| Compound | System | Method | Remark | Result |
|---|---|---|---|---|
| borophosphosilicate glass (Si28B6P4O75, B:P:Si = 3:2:14) | reaction B-O + HF → B-F + H-O of one molecule with one B-O bond, at one 1.35 Å bond picked for a low product, with the attacked B bonded to 3 O, and the leaving O to 1 B and 1 Si at an angle of 134° to the bond, with the molecule beside it, before it reacts | r2SCAN+rVV10 | the glass is a bond-switching model | B–O distance (attacked atom to leaving atom) 1.35 Å; B–F distance (attacked atom to the molecule's F) 2.96 Å; distance between the attacking molecule's fluorine and the transferring hydrogen 0.95 Å; distance between the leaving-group oxygen and the transferring hydrogen 3.42 Å |
| Si30B8O72 glass (a borosilicate with cation ratio B:Si = 4:15) | reaction B-O + NH3 → B-NH2 + H-O of one molecule with one B-O bond, at one 1.36 Å bond picked for a low transition state, with the attacked B bonded to 3 O, and the leaving O to 1 B and 1 Si at an angle of 141° to the bond, with the molecule beside it, before it reacts | r2SCAN+rVV10 | the glass is a bond-switching model | B–O distance (attacked atom to leaving atom) 1.43 Å; B–N distance (attacked atom to the molecule's N) 1.64 Å; distance between the attacking molecule's nitrogen and the transferring hydrogen 1.02 Å; distance between the leaving-group oxygen and the transferring hydrogen 2.63 Å |